{"formula": "cubic La2O3", "sg": "Ia-3", "case": "interstitial Au, in the growth that favours it most, with chemical potentials relative to the elements of 0 eV for Au", "xc": "r2SCAN with HSE06 band edges", "remark": "a lower state may be missing; the guest may have taken a host atom's site; not checked against measurements", "formation energy with Fermi level at valence band top (charge -1) [eV]": 6.38}
{"formula": "zinc-blende ZnS(110) with one H2S per top-layer Zn, one third dissociated to SH + H", "case": "O atom (in OH; bonded to H, and to S of the surface; accepting an H bond from S, donating an H bond to S) of reacted atomic O (turned into OH (with H from the slab, on S)), coverage = 0.82/nm2", "xc": "r2SCAN ΔSCF on r2SCAN+rVV10 geometries", "remark": "its lab check passed, but had no case like this; the surface is metastable, as it has a lower form; other products may be lower; less sure, as electrons probably drifted into a level that the hole pulls down", "core-level O 1s binding energy (from the vacuum level of the adsorbate-free surface, calibrated to one measured line) [eV]": 537.65}
{"formula": "gaseous AlC9H23N2O in the saturated vapor over solid Al2(C7H17N2O)2(Me)4 (C7H17N2O has SMILES CN(C)CC([O-])CN(C)C)", "case": "molecular crystal, space group P-1, 1 formula unit per primitive cell, hypothetical packing copied from the In analogue, an ordered model of a disordered crystal", "xc": "r2SCAN+rVV10//rev-vdW-DF2", "remark": "the same calculation in rev-vdW-DF2 missed its lab check on differences between like compounds; melting and decomposition are ignored", "mole fraction (at the temperature where the vapor pressure is 1 Torr)": 0.053}
{"formula": "monoclinic hafnia", "sg": "P2_1/c", "case": "defect pair of a lutetium atom occupying a hafnium lattice site and an yttrium atom occupying a hafnium lattice site, charge -1, spin 1/2, about C1 symmetry, nucleus: Hf with 7 O at 2.04 to 2.26 Å, 3.91 Å from the atom with the most spin", "xc": "DD-PBE0 on HSE06 geometries", "remark": "this charge is never the stable one", "net spin on the atom (in its Voronoi cell) [electrons]": -0.001}
{"formula": "reaction Co(acac)2* → Co(CH3C(O)CHC(CH2)O)(acac)* + H* on Co/Si-terminated CoSi(100) precovered with 2.6 N(CH3)2 per nm²", "case": "1.56 nm² cell, acac: acetylacetonate", "xc": "r2SCAN+rVV10//rev-vdW-DF2", "remark": "the same calculation in rev-vdW-DF2 missed its lab check on clean surfaces' barriers; the energy of spin polarization is rev-vdW-DF2's; the slab's lower magnetic state isn't used; may be off by tenths of an eV, from the treatment of spin; may be bound too weakly, as this method favours another spin", "activation barrier from the adsorbed reactant [eV]": 0.70}
{"formula": "InP (indium phosphide)", "case": "defect pair of a magnesium atom occupying an indium lattice site and a vacancy on the phosphorus sublattice, charge 0, atom: Mg with 3 P at 2.45 to 2.46 Å, part of the defect", "xc": "r2SCAN ΔSCF", "remark": "such values missed their lab check, which had only other elements; one k-point can split like atoms by about 0.3 eV; the frozen core may make Mg's shifts 10 to 20% too large", "core-level Mg 2p binding-energy shift (relative to Mg on In's site at charge -1) [eV]": 0.91, "initial-state part of the Mg 2p shift (relative to Mg on In's site at charge -1) [eV]": 0.95, "final-state (screening) part of the Mg 2p shift (relative to Mg on In's site at charge -1) [eV]": -0.04}
{"formula": "AuAl2", "sg": "Fm-3m", "case": "free-standing 1.16 nm diameter [110] nanowire, 25 atoms per repeat, as Al16Au9", "xc": "r2SCAN", "remark": "this method missed its lab check on elements' work functions", "work function [eV]": 4.29}
{"formula": "a-In-Zn-O (cation ratio In:Zn = 2:1)", "case": "O atom (bonded to 3 In and 1 Zn; 3.19 Å from the defect) at interstitial H (charge -1; as a hydroxyl; nearest metals Zn at 2.1 Å, Zn at 2.4 Å, In at 2.7 Å, In at 2.8 Å and In at 2.9 Å)", "xc": "HSE06 on r2SCAN geometries", "remark": "such values missed their lab check; a learned potential made the glass; it may ionize in a larger cell; metals trap two of the electrons, and in HSE06 such forms are almost never as stable as charge +1", "quadrupole coupling C_Q of ¹⁷O [MHz]": -2.56}
{"formula": "rutile TiO2", "sg": "P42/mnm", "case": "Hg on Ti's site, net spin 0 μB at charge +2 and 1 μB at charge +1", "xc": "HISS + one-dimensional multiphonon theory with HSE06 coupling", "remark": "one charge is never the lowest (negative U); depends on the cell's size; other routes probably dominate; such values missed their lab check badly, and real capture can be far faster", "direct multiphonon capture cross-section at 300 K (electron capture at charge +2) [cm²]": 6.9e-20}
{"formula": "amorphous In-Ga-Zn oxide (In:Ga:Zn = 10:1:1)", "case": "In atom (neighbours O at 2.11, 2.17, 2.21 and 2.43 Å; H at 1.74 Å; nearest metal Ga at 3.09 Å; 1.74 Å from the defect) at an O vacancy with one H 2.5 Å away (charge -1; as H on metal; the missing O was bonded to 3 In and 1 Ga; the metals nearest to the vacant site are Ga at 1.6 Å, In at 2.1 Å, In at 2.2 Å, In at 2.4 Å and In at 3.6 Å)", "xc": "r2SCAN ΔSCF", "remark": "not checked against measurements; a learned potential made the glass; the structure isn't a minimum in HSE06; metals trap two of the electrons, and in HSE06 such forms are almost never as stable as charge +1; without the cell's charged background, about 0.2 eV higher per unit of positive charge", "core-level In 3d binding-energy shift (relative to its element's mean in the defect-free film) [eV]": 0.27}
{"formula": "bare Ir(111) slab", "case": "C atom (in C10H9Co2O4; bonded to C, and to 3 Ir of the surface) of reacted dicobalt hexacarbonyl tert-butylacetylene (split into C10H9Co2O4 (on Ir), 2 × CO (on Ir) and H (on Ir)), coverage = 0.63/nm2", "xc": "r2SCAN ΔSCF on r2SCAN+rVV10 geometries", "remark": "not checked against measurements; other products may be lower", "core-level C 1s binding-energy shift (relative to C bonded to H, C and 2 Co in gaseous CCTBA, after adding the adsorbate-free surface's work function) [eV]": -0.52, "initial-state part of the C 1s shift (relative to C bonded to H, C and 2 Co in gaseous CCTBA, after adding the adsorbate-free surface's work function) [eV]": 1.90, "final-state (screening) part of the C 1s shift (relative to C bonded to H, C and 2 Co in gaseous CCTBA, after adding the adsorbate-free surface's work function) [eV]": -2.42}
{"formula": "gas-phase proton-transfer reaction Hf(OH)3F + H2O → Hf(OH)4 + HF", "xc": "PW6B95-D3(BJ)//ωB97X-D3(BJ)", "remark": "the same calculation in ωB97M-V missed its lab check on activation energies; the saddle lies below the separated products", "activation enthalpy at 298 K (from separated reactants, singlet path) [kJ/mol]": 16.0}
{"formula": "amorphous form of Ga2O3", "case": "O atom (bonded to 3 Ga; 2.63 Å from the defect) at an O vacancy holding one H (charge +1; as H on metal; the missing O was bonded to 3 Ga; nearest metals Ga at 1.7 Å, Ga at 1.9 Å, Ga at 2.3 Å, Ga at 3.0 Å and Ga at 3.7 Å)", "xc": "HSE06 on r2SCAN geometries", "remark": "such values missed their lab check; a learned potential made the glass", "quadrupole coupling C_Q of ¹⁷O [MHz]": 6.05}
{"formula": "CuAl2 (copper dialuminide)", "sg": "I4/mcm", "case": "freestanding 0.37 nm thick membrane with (101) surface orientation, made, 6-atomic-layer slab, both surfaces Al-terminated, unrelaxed spacing of 0.34 Å to the subsurface Cu layer, T = 300 K, transport along [010]", "xc": "RPBE on rescaled r2SCAN geometries", "remark": "not checked against measurements", "ratio to the bulk's conductivity (at the same constant relaxation time)": 0.616}
{"formula": "zircon-type hafnium silicate", "case": "nickel atom occupying a hafnium lattice site, charge 0, spin 1, about C1 symmetry, nucleus: Ni with 6 O at 2.02 to 2.21 Å, part of the defect and with the most spin", "xc": "DD-PBE0 on HSE06 geometries", "remark": "transition-metal guests' couplings missed their lab check; the orbital term is left out, and may be large", "axial ⁶¹Ni hyperfine coupling b (A∥ = a + 2b) [MHz]": 3.07}
{"formula": "dissociation of adsorbed MoCl4 into MoCl3* and Cl* on Si-terminated MoSi2(112) (tetragonal phase) bearing 6.5 CH3 per nm²", "case": "1.24 nm² surface supercell", "xc": "rev-vdW-DF2", "remark": "this method missed its lab check on clean surfaces' barriers; the surface itself rearranges; the layer rearranges into a higher form than its reference, and a lower one may exist; the layer has a lower arrangement that the search missed; may include a further rebuilding of the surface", "activation barrier from the adsorbed reactant [eV]": 0.34}
{"formula": "BP (F-43m) with Se on 1.56% of the P sites (6.7×10²⁰ cm⁻³)", "case": "periodic array of neutral dopants, at the undoped r2SCAN lattice, no spin-orbit coupling", "xc": "TASK on r2SCAN geometries", "remark": "the same calculation in HSE06 missed its lab check", "Fermi level above the valence band edge [eV]": 1.656, "optical effective mass of the electrons [m_e]": 0.358, "unscreened plasma energy [eV]": 1.61}
{"formula": "the gas-phase dissociative electron attachment e⁻ + Cu(acac)(py) → Cu(py) + acac⁻", "case": "acac: acetylacetonato, py: pyridine", "xc": "ωB97M-V//ωB97X-D3(BJ)", "remark": "not checked against measurements", "thermochemical threshold energy at 0 K [eV]": 1.42}
{"formula": "unsupported 8-cation-layer Hf0.5Zr0.5O2 (201) slab cleaved from the antipolar Pbca phase", "case": "indices in the a, b, c = 10.0, 5.2, 5.1 Å setting, Hf/Zr alternating plane by plane, after adsorption of 3 H2O per side per 75 Å² cell", "xc": "r2SCAN on r2SCAN+rVV10 geometries", "remark": "not checked against measurements", "energy relative to the bulk monoclinic (P21/c) phase and free H2O at 0 K [meV per cation]": 188.4, "energy of the crystal that it was cut from relative to the bulk monoclinic (P21/c) phase [meV per cation]": 40.9}
{"formula": "reaction Mo(CH2CHCH2)Cp(CO)2* + O* → Mo(CH2CCH2)Cp(CO)2* + OH* on Mo(111)", "xc": "harmonic transition-state theory on r2SCAN+rVV10//rev-vdW-DF2", "remark": "the same calculation in rev-vdW-DF2 missed its lab check on barriers", "log10 of the forward rate constant in s⁻¹ (200 °C, per site at unit coverages)": -0.5, "log10 of the forward rate constant in s⁻¹ (300 °C, per site at unit coverages)": 2.1, "log10 of the forward rate constant in s⁻¹ (400 °C, per site at unit coverages)": 3.9, "log10 of the backward rate constant in s⁻¹ (300 °C, per site at unit coverages)": 2.7}
{"formula": "bare Si(100), with buckled dimers (p(2×2))", "case": "one impact of a neutral 75 eV Ar atom, incident along the normal, on a line that passes 1.79 Å from Si at the top and 0.84 Å from Si 1.4 Å below the top, slab at 0 K", "xc": "RPBE on r2SCAN geometries", "remark": "not checked against measurements; the slab is thin for this impact; not converged with the k-mesh; one trajectory, not a mean", "lasting energy change (of the relaxed slab and whatever left it, at rest, over the untouched slab and the free projectile) [eV]": 11.10}
{"formula": "surface reaction CF2C(OH)CHC(CF3)OH* → CF3C(O)CHC(CF2)OH* + H* over η2-CuAl(001) (Al/Cu termination, b < c < a setting)", "xc": "harmonic transition-state theory on r2SCAN+rVV10//rev-vdW-DF2", "remark": "the same calculation in rev-vdW-DF2 missed its lab check on barriers", "log10 of the forward rate constant in s⁻¹ (200 °C)": 7.3, "log10 of the forward rate constant in s⁻¹ (300 °C)": 8.3, "log10 of the forward rate constant in s⁻¹ (400 °C)": 9.1, "log10 of the backward rate constant in s⁻¹ (300 °C, per site at unit coverages)": 2.8, "log10 of the reaction probability per collision from the gas (300 °C)": 0.0}
{"formula": "CaF2 (calcium fluoride)", "sg": "Fm-3m", "case": "defect pair of an oxygen atom occupying a fluorine lattice site and a vacancy on the fluorine sublattice, lowest-energy configuration for each charge state", "xc": "DD-r2SCAN", "remark": "not checked against measurements", "relaxation volume (charge -1, Fermi level at the valence band top) [Å³]": 6.1, "relaxation volume (charge -1, Fermi level at the conduction band bottom) [Å³]": -5.2}
{"formula": "Al3Sc (scandium trialuminide)", "sg": "Pm-3m", "case": "Cu3Au-type structure, (110) biaxial tension, in-plane strains equal, out-of-plane direction relaxed", "xc": "r2SCAN", "distance between the Al-Al neighbours that the load stretches most (at 0% biaxial strain) [Å]": 2.887, "distance between the Al-Al neighbours that the load stretches most (at 0.8% biaxial strain) [Å]": 2.910, "distance between the Al-Al neighbours that the load stretches most (at 2% biaxial strain) [Å]": 2.945, "distance between the Al-Al neighbours that the load stretches most (at 4% biaxial strain) [Å]": 3.002, "distance between the Al-Al neighbours that the load stretches most (at 6% biaxial strain) [Å]": 3.060, "distance between the Al-Al neighbours that the load stretches most (at 8% biaxial strain) [Å]": 3.118}